Computed values

With r²SCAN ΔSCF on r²SCAN+rVV10 geometries, we obtain for a surface Mo atom (bonded to 10 Mo, and to Cl of the adsorbate; level with the adsorbate-free surface's top heavy atom; one of 7 alike) beside reacted NbCl5 (split into Cl2Nb (on Mo) and 3 × Cl (on Mo)) on clean (110) surface of molybdenum (adsorption density 0.89 nm⁻²) (remark: its lab check passed, but had no case like this; other products may be lower) a core-level Mo 3d5/2 binding energy (from the Fermi level, calibrated to one measured line) of 227.75 eV, a core-level Mo 3d5/2 binding-energy shift (relative to the substrate's own line) of -0.15 eV, an initial-state part of the Mo 3d5/2 shift (relative to the substrate's own line) of -0.01 eV and a final-state (screening) part of the Mo 3d5/2 shift (relative to the substrate's own line) of -0.14 eV.
Calculations on a Mo atom (bonded to 1 O at 2.10 Å, 1 C at 2.28 Å and 8 Mo at 2.61 to 3.26 Å; bonded to the added C; in the electrode's outer plane) at C on O's site (0.9 Å outside the electrode's outer plane) in a stack of metal-insulator-metal stack (amorphous Al2O3, Mo(110) electrodes, O excess of 6.2 atoms/nm²) with r²SCAN ΔSCF (remark: atoms' shifts narrowly missed their lab check; one small model of the interface; the stack has a lower, rebuilt form; includes a wider rearrangement of the stack; atoms move off their sites) yield a core-level Mo 3d5/2 binding energy (from the Fermi level, calibrated to one measured line) of 228.10 eV and a core-level Mo 3d binding-energy shift (relative to the mean line inside the electrode without the defect) of 0.04 eV.
Calculations on a Mo atom (bonded to 6 C, and to Ga of the surface) of intact adsorbed Mo(CO)6 on bare (10-10) face of GaN (adsorption density 1.01 nm⁻²) with PBEsol ΔSCF on r²SCAN+rVV10 geometries (remark: its lab check passed, but had no case like this; its calibration, in a metal, may not carry over; less sure for a transition metal in a compound) yield a core-level Mo 3d5/2 binding energy (from the vacuum level of the adsorbate-free surface, calibrated to one measured line) of 233.84 eV.
Calculations on a Mo atom (in Cl2MoO; bonded to O and 2 Cl, and to 4 Cu of the surface) of the adsorbed product of the step MoO2Cl2 → MoOCl2* + O* on bare Cu(111) (coverage 1.14 per nm²) with PBEsol ΔSCF on r²SCAN+rVV10 geometries (remark: its lab check passed, but had no case like this; not fully relaxed in its magnetic state; its calibration, in a metal, may not carry over; the product may have lower forms; less sure for a transition metal in a compound) yield a core-level Mo 3d5/2 binding energy (from the Fermi level, calibrated to one measured line) of 228.85 eV.